Simulation summary

[DFT-PBEsol] Al segregant at the Σ3 (111)[1-10] STGB in bcc Mo, one solute atom per 0.69 nm² (remark: the same calculation in r2SCAN missed its lab check): impurity segregation energy from substitutional solution in bulk molybdenum, energetically most favourable site (negative if bound) = -0.13 eV